Simulation summary

We ran AM05 on AgPt3Au4Al8 (P1) (remark: doubtful: it includes the strain energy of another functional's geometry) and found that its mixing enthalpy with respect to P-1 AgAuAl2 and P-1 PtAuAl2 is -2.380 meV/atom.